Simulation summary

Task: estimate the r2SCAN result for ordered TiTe0.75Se0.25 (C2, no. 5) (on the lattice of Hf4Te3Se).
Answer: average nearest-neighbour interatomic distance 2.799 angstrom and ⟨d⟩ from the Ti site to its 6 NNs 2.852 angstrom

Task: estimate the r2SCAN result for PtAlSi (P4/nmm) (on the lattice of PtGaSi).
Answer: average nearest-neighbour interatomic distance 2.511 angstrom and ⟨d⟩ from the Al site to its 10 NNs 2.791 angstrom

Task: estimate the r2SCAN result for LaPtGe2Al (I4mm, no. 107) (on the lattice of LaPtGe2Si).
Answer: average nearest-neighbour interatomic distance 2.618 angstrom and ⟨d⟩ from the Al site to its 5 NNs 2.575 angstrom

Q: What does r2SCAN give for SnIn2S (I-42d, no. 122) (+2.25% uniaxial strain along [110], other dimensions held)?
A: The average nearest-neighbour interatomic distance is 2.708 angstrom, the shortest S–neighbor distance in the first coordination shell is 2.679 angstrom and the maximum distance from S to its first-shell neighbors is 2.694 angstrom.